Calculated properties

* RbRu(SO4)2 [C2/m]: r2SCAN principal component of the electric field gradient at the rubidium site -4.29 ×10²¹ V/m², quadrupole asymmetry parameter for rubidium 0.42, size of the Rb NMR quadrupolar coupling C$_{Q}$ 13.9 MHz, highest nuclear quadrupole resonance frequency of rubidium 7.12 MHz, principal component of the electric field gradient at the ruthenium site -16.5 ×10²¹ V/m², quadrupole asymmetry parameter for ruthenium 0.66
* MgMn$_{2}$(PO$_{4}$)$_{2}$F$_{2}$ [#2]: r²SCAN+U principal component of the electric field gradient at the fluorine site -5.94 ×10²¹ V/m², quadrupole asymmetry parameter for fluorine 0.85
* Nb$_{4}$C$_{2}$SbP [#187]: r2SCAN principal component of the electric field gradient at the carbon site 0.36 ×10²¹ V/m², quadrupole asymmetry parameter for carbon 0.00, principal component of the electric field gradient at the antimony site -16.7 ×10²¹ V/m², quadrupole asymmetry parameter for antimony 0.00, size of the Sb NMR quadrupolar coupling C$_{Q}$ 219 MHz, highest nuclear quadrupole resonance frequency of antimony 65.7 MHz
* C2H12F4N2O2V [P21]: r²SCAN+U+rVV10 principal component of the electric field gradient at the vanadium site 5.46 ×10²¹ V/m², quadrupole asymmetry parameter for vanadium 0.10, size of the V NMR quadrupolar coupling C$_{Q}$ 6.87 MHz, highest nuclear quadrupole resonance frequency of vanadium 1.47 MHz
* MgPd$_{2}$Ga$_{2}$ [#127]: r2SCAN principal component of the electric field gradient at the magnesium site 2.68 ×10²¹ V/m², quadrupole asymmetry parameter for magnesium 0.00, size of the Mg NMR quadrupolar coupling C$_{Q}$ 12.9 MHz, highest nuclear quadrupole resonance frequency of magnesium 3.87 MHz, principal component of the electric field gradient at the palladium site 4.07 ×10²¹ V/m², quadrupole asymmetry parameter for palladium 0.17
* Ca$_{2}$NiZn [#11]: r2SCAN principal component of the electric field gradient at the nickel site 1.48 ×10²¹ V/m², quadrupole asymmetry parameter for nickel 0.45, size of the Ni NMR quadrupolar coupling C$_{Q}$ 5.82 MHz, highest nuclear quadrupole resonance frequency of nickel 3.00 MHz, principal component of the electric field gradient at the zinc site -5.07 ×10²¹ V/m², quadrupole asymmetry parameter for zinc 0.89
* TlInPo$_{2}$ [#140]: r²SCAN+rVV10 principal component of the electric field gradient at the polonium site -61.9 ×10²¹ V/m², quadrupole asymmetry parameter for polonium 0.29
* Y$_{2}$Ag$_{2}$Zn$_{15}$ [#166]: r2SCAN principal component of the electric field gradient at the yttrium site -0.75 ×10²¹ V/m², quadrupole asymmetry parameter for yttrium 0.00, principal component of the electric field gradient at the silver site 2.21 ×10²¹ V/m², quadrupole asymmetry parameter for silver 0.00
* VMo2Cr [P4/mmm]: r2SCAN principal component of the electric field gradient at the vanadium site -0.51 ×10²¹ V/m², quadrupole asymmetry parameter for vanadium 0.00, size of the V NMR quadrupolar coupling C$_{Q}$ 0.640 MHz, highest nuclear quadrupole resonance frequency of vanadium 0.137 MHz, principal component of the electric field gradient at the molybdenum site 1.32 ×10²¹ V/m², quadrupole asymmetry parameter for molybdenum 0.60
* NiInGaF$_{6}$ [#149]: r²SCAN+U principal component of the electric field gradient at the fluorine site -7.86 ×10²¹ V/m², quadrupole asymmetry parameter for fluorine 0.84
* NaEu$_{3}$Ti$_{4}$O$_{12}$ [#6]: r2SCAN principal component of the electric field gradient at the sodium site -0.91 ×10²¹ V/m², quadrupole asymmetry parameter for sodium 0.53, size of the Na NMR quadrupolar coupling C$_{Q}$ 2.29 MHz, highest nuclear quadrupole resonance frequency of sodium 1.20 MHz
* CsAcW$_{2}$O$_{7}$ [#123]: r²SCAN+U principal component of the electric field gradient at the cesium site 1.88 ×10²¹ V/m², quadrupole asymmetry parameter for cesium 0.00, size of the Cs NMR quadrupolar coupling C$_{Q}$ 0.156 MHz, highest nuclear quadrupole resonance frequency of cesium 0.033 MHz, principal component of the electric field gradient at the actinium site -3.94 ×10²¹ V/m², quadrupole asymmetry parameter for actinium 0.00